Computed values

orthorhombic CaAcV2O6 in Imm2, double counting: fixed, kelvin: 600; PBEsol+DMFT at 600 K with a fixed double counting, paramagnetic; paramagnet's gap by DMFT 0.0 eV; mass enhancement by DMFT 2.3; electronic heat capacity coefficient γ by DMFT, per formula unit 24.5 mJ/(mol K²); paramagnet's largest lasting local moment along one axis by DMFT 0.9 μB; largest instantaneous local moment along one axis by DMFT 1.79 μB